Calculated properties

Task: estimate the MS1 result for GaZn2Zr [I4/mmm] (remark: doubtful: it includes the strain energy of another functional's geometry).
Answer: heat of formation -0.26 eV atom⁻¹

Q: What does r2SCAN give for LaY3Ag2 [P4/mmm]?
A: The heat of formation is -0.21 eV atom⁻¹.

Task: estimate the RPA@PBEsol result for D022 Ni3V (remark: doubtful: it includes the strain energy of another functional's geometry).
Answer: heat of formation -0.22 eV atom⁻¹

Q: What does PET-OMat-S (machine-learned potential) give for C3La2Nb2 [C2/m]?
A: The heat of formation is -0.30 eV atom⁻¹.

Task: estimate the rVV10 result for CClN [I4mm].
Answer: heat of formation 0.25 eV atom⁻¹

Task: estimate the HSE06 result for HfZrTaNbSn2 [Ama2] (remark: doubtful: it includes the strain energy of another functional's geometry).
Answer: heat of formation -0.42 eV atom⁻¹

Q: What does r2SCAN give for Fe4CoAs4 [I4/m] (remark: doubtful: a missing or small moment may come from starting with too little spin, or none)?
A: The heat of formation is 0.10 eV atom⁻¹.

Task: estimate the WC result for Cu4GaMnSnZn [P4/mmm] (remark: doubtful: it includes the strain energy of another functional's geometry).
Answer: heat of formation 0.01 eV atom⁻¹

Q: What does PBEsol give for Au6In [R-3]?
A: The heat of formation is -0.01 eV atom⁻¹.

Q: What does PBEsol give for Cu2Sn2Te3 [P21/c]?
A: The heat of formation is -0.08 eV atom⁻¹.

Q: What does r2SCAN give for C2Ge2Pb [C2/m]?
A: The heat of formation is 0.72 eV atom⁻¹.

Task: estimate the PBEsol result for Au2GeSrTe4 [I222].
Answer: heat of formation -0.41 eV atom⁻¹

Task: estimate the PBEsol result for LaCoGeN [P4/nmm].
Answer: heat of formation -0.90 eV atom⁻¹

Task: estimate the LDA result for Ge4MgSr [P6/mmm].
Answer: heat of formation -0.26 eV atom⁻¹

Task: estimate the HSE06 result for PdSSi [Pca21].
Answer: heat of formation -0.59 eV atom⁻¹

Q: What does PBEsol give for Ba3GeS4 [P4/mmm]?
A: The heat of formation is -1.55 eV atom⁻¹.